Calculations on the SiON wet-etch step in which HF2⁻ cleaves the Si-N bond of the model cluster Si(OSiH3)2(OH)-NHSiH3 in water (3 further explicit waters, etchant at 1 mol/L, associative path) with ωB97M-V/C-PCM//B3LYP-D4 (remark: this method missed its lab check; a lower path may exist; ωB97M-V's Si-N barriers are far below those from measured etch rates) yield a Gibbs free energy barrier at 25 °C (largest rise from the reactants or any preceding minimum) of 65.0 kJ mol⁻¹ and a per-bond log10 TST rate (rate in s⁻¹) for 1 M etchant at T = 25 °C of 1.4.
Calculations on the attack of aqueous F⁻, accompanied by NH4⁺, on SiO2 (modeled by the Si(OSiH3)(OH)2-OSiH3 cluster) with rupture of the Si–O bond (3 further explicit waters, etchant at 1 mol/L, its parts already together, associative path) with ωB97M-V/SMD//B3LYP-D4 (remark: this method missed its lab check) yield a Gibbs free energy barrier at 25 °C (largest rise from the reactants or any preceding minimum) of 64.5 kJ mol⁻¹ and a log10 of the reaction rate per bond in 1/s from the Eyring equation at 25 °C with the preassociated etchant complex at 1 M of 1.5.
With r2SCAN-D4/SMD//B3LYP-D4, we obtain for the oxidative attack of H2O2 on the Si–Si bond of the SiGeSn model cluster Si(SiH3)(SnH3)(OH)-SiH3 in aqueous solution (3 further explicit waters, etchant at 1 mol/L, one-step oxidation) (remark: this method missed its lab check; a lower path may exist) a Gibbs free energy barrier at 25 °C (largest rise from the reactants or any preceding minimum) of 77.4 kJ mol⁻¹ and a per-bond log10 TST rate (rate in s⁻¹) for 1 M etchant at T = 25 °C of -0.8.
Calculations on peracetic acid (PAA) oxidation of the Si–Si bond of the Si model cluster Si(SiH3)(OH)2–SiH3 in aqueous solution (3 further explicit waters, etchant at 1 mol/L, multistep oxidation) with ωB97M-V/SMD//B3LYP-D4 (remark: this method missed its lab check) yield a Gibbs free energy barrier at 25 °C (largest rise from the reactants or any preceding minimum) of 76.2 kJ mol⁻¹, a per-bond log10 TST rate (rate in s⁻¹) for 1 M etchant at T = 25 °C of -0.6 and a common logarithm of the per-bond second-order rate constant k2 in L mol⁻¹ s⁻¹ (Eyring theory, 25 °C, infinite dilution) of -0.6.
With LC-ωPBE-D3(BJ)/SMD//B3LYP-D4, we obtain for the aqueous cleavage of the Si-N bond of Si(NH2)2F-NHSiH3 (a cluster model of silicon nitride) by HF with H3O⁺ (3 further explicit waters, etchant at 1 mol/L, its parts already together, associative path) (remark: this method missed its lab check; probably overstates the barrier, as another protonated group would leave first; ωB97M-V's Si-N barriers are far below those from measured etch rates) a Gibbs free energy barrier at 25 °C (largest rise from the reactants or any preceding minimum) of 34.0 kJ mol⁻¹ and a log10 of the reaction rate per bond in 1/s from the Eyring equation at 25 °C with the preassociated etchant complex at 1 M of 6.8.
With PBE0-D3(BJ)/SMD//B3LYP-D4, we obtain for the splitting of SiF3-OGe(OH)3 (model cluster for the oxide of SiGe) at its Si–O bond with HF2⁻ as the etchant in aqueous medium (3 further explicit waters, etchant at 1 mol/L, a second alternative to the lowest path found, associative path) (remark: this method missed its lab check; rough, as a constrained structure stands in for a saddle) a Gibbs free energy barrier at 25 °C (largest rise from the reactants or any preceding minimum) of 32.0 kJ mol⁻¹.
Calculations on the oxidation of the Si–Sn bond in the SiGeSn cluster model Si(OH)3-SnH3 by H2O2 in aqueous solution (3 further explicit waters, etchant at 1 mol/L, multistep oxidation) with r2SCAN-D4/SMD//B3LYP-D4 (remark: this method missed its lab check) yield a Gibbs free energy barrier at 25 °C (largest rise from the reactants or any preceding minimum) of 54.3 kJ mol⁻¹ and a per-bond log10 TST rate (rate in s⁻¹) for 1 M etchant at T = 25 °C of 3.3.
Calculations on the aqueous cleavage of the Ga-O bond of GaF2(H2O)-OGa(OH)2(H2O) (a cluster model of Ga2O3) by H2O2 (keeping its O-O bond) (3 further explicit waters, etchant at 1 mol/L, an alternative to the lowest path found, a path on which the metal first binds the new group) with ωB97M-V/C-PCM//B3LYP-D4 (remark: this method missed its lab check; the metal has fewer neighbors than in many solids, so may react far more easily than its film; the metal may hold too few waters; ωB97M-V's barriers on metals are below measured ones; forms with a further bridge, which can be much lower, were left out) yield a Gibbs free energy barrier at 25 °C (largest rise from the reactants or any preceding minimum) of 55.6 kJ mol⁻¹.